Calculated properties

Q: What does r2SCAN+U shifted to the HSE06 gap give for Tl2CdMnF6 in Fm-3m?
A: The refractive index at long wavelengths is 1.77, the electronic permittivity is 3.14, the refractive index at 589 nm is 1.81, the Abbe number is 30, the onset of direct absorption at 1 per μm is 4.02 eV and the computed onset above band gap is 0.61 eV.

Task: estimate the r2SCAN+U shifted to the HSE06 gap result for cubic Cs₂SrCoF₆ in Fm-3m.
Answer: refractive index at long wavelengths 1.54, electronic permittivity 2.37, refractive index at 589 nm 1.55, Abbe number 83, onset of direct absorption at 1 per μm 7.69 eV and computed onset above band gap 2.57 eV

Task: estimate the r2SCAN+rVV10 shifted to the HSE06 gap result for tetragonal Ba₂Sr₂Bi₂Se in I4/mmm.
Answer: refractive index at long wavelengths 3.11, electronic permittivity 9.67, refractive index at 589 nm 3.63, birefringence at long wavelengths 0.176, birefringence at 589 nm 0.245 and onset of direct absorption at 1 per μm 1.02 eV

Q: What does r2SCAN+U shifted to the HSE06 gap give for orthorhombic YbCoO₃?
A: The refractive index at long wavelengths is 2.28, the electronic permittivity is 5.18, the refractive index at 589 nm is 2.36, the birefringence at long wavelengths is 0.027, the birefringence at 589 nm is 0.050 and the Abbe number is 17.

Q: What does r2SCAN shifted to the HSE06 gap give for orthorhombic ZrAs₂O₇ in Pnnm?
A: The refractive index at long wavelengths is 1.63, the electronic permittivity is 2.67, the refractive index at 589 nm is 1.66, the birefringence at long wavelengths is 0.025, the birefringence at 589 nm is 0.026 and the Abbe number is 43.

Q: What does r2SCAN shifted to the HSE06 gap give for triclinic TlIn₂AlF₆ in P-1?
A: The refractive index at long wavelengths is 2.02, the electronic permittivity is 4.10, the refractive index at 589 nm is 2.17, the birefringence at long wavelengths is 0.311, the birefringence at 589 nm is 0.456 and the Abbe number is 7.9.

Q: What does r2SCAN shifted to the HSE06 gap give for Y6O5F8 in P21/c?
A: The refractive index at long wavelengths is 1.73, the electronic permittivity is 2.98, the refractive index at 589 nm is 1.74, the birefringence at long wavelengths is 0.036, the birefringence at 589 nm is 0.038 and the Abbe number is 62.

Task: estimate the r2SCAN shifted to the HSE06 gap+SOC result for K3AcBi2S6 in C2/m.
Answer: refractive index at long wavelengths 2.57, electronic permittivity 6.59, refractive index at 589 nm 2.90, birefringence at long wavelengths 0.204, birefringence at 589 nm 0.324 and onset of direct absorption at 1 per μm 2.57 eV

Task: estimate the r2SCAN+rVV10 shifted to the HSE06 gap result for triclinic (NH₄)₂TiP₄O₁₃ in P-1.
Answer: refractive index at long wavelengths 1.65, electronic permittivity 2.73, refractive index at 589 nm 1.68, birefringence at long wavelengths 0.053, birefringence at 589 nm 0.063 and Abbe number 37

Task: estimate the r2SCAN+U+rVV10 shifted to the HSE06 gap result for cubic Rb₂MnGeCl₆ in Fm-3m.
Answer: refractive index at long wavelengths 1.92, electronic permittivity 3.68, refractive index at 589 nm 1.99, Abbe number 17, onset of direct absorption at 1 per μm 3.71 eV and computed onset above band gap 0.28 eV

Q: What does r2SCAN shifted to the HSE06 gap give for Hf(CN2)2 in Pbcn?
A: The refractive index at long wavelengths is 2.01, the electronic permittivity is 4.04, the refractive index at 589 nm is 2.10, the birefringence at long wavelengths is 0.595, the birefringence at 589 nm is 0.688 and the Abbe number is 15.

Task: estimate the r2SCAN+rVV10 shifted to the HSE06 gap result for In5GaCl8 in F-43m.
Answer: refractive index at long wavelengths 1.97, electronic permittivity 3.87, refractive index at 589 nm 2.06, Abbe number 13, onset of direct absorption at 1 per μm 3.75 eV and computed onset above band gap 0.15 eV